Simulation summary

Crystal	Case	Theory	Remark	Result
amorphous In-Ga oxide (In:Ga = 1:2)	In atom (bonded to 5 O; 3.20 Å from the defect) at interstitial H (charge +1; as a hydroxyl; nearest metals Ga at 2.4 Å, In at 2.6 Å, Ga at 3.1 Å, Ga at 3.2 Å and In at 3.2 Å)	DFT (r2SCAN)	such values missed their lab check, which had only other elements; a learned potential made the glass; includes a lasting rearrangement of the glass	quadrupole coupling C_Q of ¹¹⁵In 165 MHz; field-gradient asymmetry η 0.73
Al2SiO5 on GaN(0001)	Ga atom (bonded to 3 N at 1.89 to 1.91 Å and 1 Cl at 2.40 Å; bonded to the added Cl; 1.2 Å into the GaN from the interface at the Ga face (0001) of GaN) at a Ga dangling bond (backed by three N) with added Cl (charge +2; at the interface at the Ga face (0001) of GaN) in a stack	r2SCAN ΔSCF on HSE06 geometries	atoms' shifts narrowly missed their lab check; one small model of the interface; includes a wider rearrangement of the stack; atoms move off their sites	core-level Ga 2p binding-energy shift (relative to the same atom without the defect) 1.46 eV
Rh adatom bearing a cyclic C(CHCH3)CHCHCHCH ligand on Rh(100)	-	rev-vdW-DF2	an adsorbate's ring lies on the surface, and has nearly left its metal	net Bader charge on the adsorbate -0.17 e; work function change on adsorption (one adsorbate per 1.16 nm²) -1.01 eV; highest harmonic wavenumber of the adsorbate 3099 cm-1
silicon dangling bond with two Si neighbors and one O neighbor, near the interface between Si(001) and HfO2	0.4 Å into the Si from interface 1, the upper (001) face of Si against HfO2, total charge 0, reaction: Si• + HCl → Si-Cl + H	RPBE	one path at one site in one model; the released atom ends up bonded, not free; the start was held apart, and is no minimum; a doubtful saddle; no saddle lies above both ends; the climb out of an intermediate well exceeds this barrier; more than one step, with one saddle converged; not checked against measurements	forward barrier 0.00 eV